Computed values

Compound & Symmetry & System & Functional & Remark & Result \\
\hline
SnBeS$_{2}$ (tin beryllium sulfide) & Cm & - & PBE+D3(BJ) & - & volume 19.7 Å³/atom \\
MoVS2Se2 & P-6m2 & - & LDA & - & density of states within about 0.4 eV of the Fermi level 0.451 states/eV per atom; spin polarisation near the Fermi level -7.23 %; largest spin moment on one atom 0.269 μB \\
HfTaB2 & P4/mmm & (110) surface, 9.3 Å film & LDA & doubtful: it includes the strain energy of another functional's geometry & surface energy 2.68 J/m2 \\
C49 TiSi2 & Cmcm & (100) surface, 5.3 Å film & RPBE & - & density of states within about 0.2 eV of the Fermi level 0.921 states/eV per atom \\
W$_{2}$MoSi$_{6}$ (tungsten molybdenum silicide) & C222 & - & PBE & - & volume 13.6 Å³/atom \\
ordered In$_{0.8}$Al$_{0.2}$As$_{0.4}$Sb$_{0.6}$ & R3m & - & r²SCAN & - & volume 31.3 Å³/atom \\
IrPdGe (iridium palladium germanide) & P4/nmm & Zn substituting for Pd, on 1 of 8 sublattice sites & LAK & - & density of states within about 0.4 eV of the Fermi level 0.436 states/eV per atom \\
Ca2Si & Fm-3m & (111) surface, 8.3 Å film & r²SCAN & - & electron affinity 1.83 eV \\
ordered Mg$_{0.125}$Cd$_{0.125}$Zn$_{0.75}$O & Cm & P substituting for O (site 2 of 6), on 1 of 16 sublattice sites & RPBE+D3 & doubtful & net spin moment of the cell 0.333 μB; largest spin moment on one atom 0.085 μB \\
ordered SrBr$_{1.5}$I$_{0.5}$ & P$\bar{6}$m2 & - & r²SCAN & - & volume 49.2 Å³/atom \\
BN & Fmm2 & atomically thin sheet, 3 layers thick & rev-vdW-DF2 & - & cleavage energy 0.37 J/m2 \\
MnP-type PtGe & Pnma & (100) surface, 5.7 Å film & LDA & - & work function 5.23 eV \\
RuO2 & P42/mnm & neutral N interstitial, 24-atom cell & PBEsol & - & largest shift of a host atom 0.983 Å \\
ordered Mg$_{0.75}$Zn$_{0.25}$O & P4/mmm & (110) facet, 10.6 Å slab & r²SCAN+D4 & - & ionization potential 4.90 eV \\
HfZrGe2O8 & Pm & - & MACE-MPA-0 (machine-learned potential) & - & shear modulus (Hill average) 44.25 GPa; Young's modulus (Hill average) 114.4 GPa; highest zone-centre vibration of the computed cell 791.6 cm⁻¹; Poisson's ratio (Hill average) 0.293; longitudinal speed of sound in a polycrystal 4.840 km/s; transverse speed of sound in a polycrystal 2.621 km/s \\
V$_{2}$NbTe$_{6}$ (vanadium niobium telluride) & C2/m & neutral interstitial Te, 27-site supercell & PBEsol & - & largest shift of a host atom 2.994 Å \\